DFT results

Formula & Space group & Case & Theory & Result \\
\hline
monoclinic CmB$_{4}$O$_{8}$ & C2/c, #15 & - & r²SCAN & calculated band gap 0.00 eV \\
tetragonal Ga2 Y3 & P4/mbm, #127 & - & r²SCAN & shear modulus 40.1 GPa; Young's modulus 99.9 GPa; Poisson ratio 0.24; density 5.31 g/cm³; hydrostatic bulk modulus 65.2 GPa; universal anisotropy index 0.63 \\
monoclinic Ca2 Cr2 O7 & C2/m, #12 & - & r2SCAN+U & mean electron effective mass 6.60 m_e \\
orthorhombic H6 O1 Si2 & P2$_{1}$2$_{1}$2$_{1}$, #19 & - & r2SCAN+rVV10 & electron density of states mass 2.2 m_e; effective density of conduction states at 300 K 8.2e+19 per cm³; distance to the next conduction band 0.00 eV; hole mass 5.6 m_e; hole density of states mass 7.7 m_e; effective density of valence states at 300 K 5.3e+20 per cm³ \\
hexagonal Ir1 La3 Mg3 Pd2 & P$\bar{6}$2m, #189 & - & r²SCAN & permittivity at 633 nm (ε1) -7.4; permittivity at 633 nm (ε2) 13 \\
CrGePO & P4/nmm & - & r²SCAN & field gradient Vzz (Cr) -0.22 ×10²¹ V/m²; field gradient's asymmetry (Cr) 0.21; quadrupole coupling size (Cr) 0.802 MHz; highest NQR line (Cr) 0.404 MHz; field gradient Vzz (Ge) -2.84 ×10²¹ V/m²; field gradient's asymmetry (Ge) 0.04 \\
tetragonal Pb3 Sr2 & P4/mbm, #127 & - & r²SCAN & interband ε2 (3 eV) 12; interband ε2 (5 eV) 5.4 \\
monoclinic Ca1 Co1 O3 & C2/c, #15 & - & r2SCAN+U & formation energy -1.88 eV/atom \\
La2MgPt3Sn4 & P-4m2 & - & r²SCAN & formation energy -0.91 eV/atom \\
monoclinic F5 Gd1 Pb1 & C2/c, #15 & - & r²SCAN & electrons per atom (filled shells, Gd 4f) 7.1; band centre from the valence band top (filled shells, Gd 4f) -1.23 eV; electrons per atom (filled shells, F 2p) 5.6; band centre from the valence band top (filled shells, F 2p) -2.19 eV \\
WRuZn & P4/nmm & - & r²SCAN & plasma frequency 3.21 eV; rms Fermi velocity 4.63 ×10⁵ m/s; resistivity times mean free path 23.4 ×10⁻¹⁶ Ω m²; lowest plasma frequency 1.52 eV; highest plasma frequency 3.79 eV; resistivity times mean free path along best axis 16.6 ×10⁻¹⁶ Ω m² \\
monoclinic Al1 Ca2 Ga2 & C2/m, #12 & - & r²SCAN & shear modulus 34.2 GPa; Young's modulus 83.6 GPa; Poisson ratio 0.22; density 3.51 g/cm³; hydrostatic bulk modulus 50.1 GPa; universal anisotropy index 0.37 \\
monoclinic Nb1 Ni3 Si2 & C2/m, #12 & - & r²SCAN & absorption of a small sphere in water (400 to 700 nm) 13 μm²/μm³; absorption of a small sphere in water (700 to 1350 nm) 5.0 μm²/μm³ \\
orthorhombic F7 Ti2 Tl1 & Cmmm, #65 & - & r2SCAN+U & Neel temperature 25 K; mean field temperature 62 K; Curie Weiss temperature -63 K; magnon bandwidth 32 meV; fastest magnon speed 16 km/s; slowest magnon speed 2.9 km/s \\
trigonal Br6 K1 Np1 Pu1 & P$\bar{3}$1c, #163 & - & r2SCAN+U & sizes of spin moments (with spin-orbit coupling, Np) 3.73 μB; sizes of spin moments (with spin-orbit coupling, Pu) 5.34 μB; net spin moment (with spin-orbit coupling) 9.74 μB per formula unit \\
tetragonal Bi1 In6 Sn1 & P4/mmm, #123 & recoil-free γ-ray resonance absorption by tin-119 & r²SCAN & isomer shift against CaSnO3 or SnO2 (Sn) 2.79 mm/s; quadrupole splitting (Sn) -0.31 mm/s; field gradient Vzz (Sn) 3.70 ×10²¹ V/m²; field gradient's asymmetry (Sn) 0.00 \\